1. Hf2Si2O5N2 (amorphous), reaction Hf-N + H2 → Hf-H + H-N of one molecule with one Hf-N bond, at one bond of length 2.01 Å chosen for a low saddle-point energy, nearest neighbours 3 O and 2 N for the attacked Hf and 4 Hf for the leaving N (at 96°, 103° and 151° relative to the bond): r2SCAN+rVV10 (remark: a learned potential made the glass) zero-point correction to the energy of the molecule beside the bond before it reacts (relative to the free gas and the empty glass) 0.14 eV
2. borophosphosilicate glass with three B and two P to 14 Si (modelled as Si28B6P4O75), reaction B-O + H2S → B-SH + H-O of one molecule with one B-O bond, at one 1.38 Å bond picked as typical, with the attacked B bonded to 3 O, and the leaving O to 1 B and 1 P at an angle of 142° to the bond: r2SCAN+rVV10 (remark: the glass is a bond-switching model) zero-point correction to the energy of the molecule beside the bond before it reacts (relative to the free gas and the empty glass) 0.08 eV, zero-point correction to the transition-state energy (relative to the free gas and the empty glass) 0.01 eV, zero-point correction to the reaction energy (from the free gas and the empty glass) 0.16 eV
3. amorphous WO3, reaction W-O + H2S → W-SH + H-O of one molecule with one W-O bond, at one 1.93 Å bond picked as typical, with the attacked W bonded to 6 O, and the leaving O to 2 W at an angle of 109° to the bond: r2SCAN+rVV10 (remark: a learned potential made the glass; its cells are open ones, with large voids) zero-point correction to the energy of the molecule beside the bond before it reacts (relative to the free gas and the empty glass) 0.04 eV